{"compound": "rutile GeO2", "space_group": "P42/mnm", "system": "(001) surface, 4.4 Å film", "method": "DFT-PBE", "electron affinity (EA) [eV]": 6.4}
{"compound": "ZrTaNbGa9", "space_group": "Cm", "method": "SCAN", "density of electronic states g(E) within roughly 0.4 eV on either side of the Fermi level [states/eV per atom]": 0.198}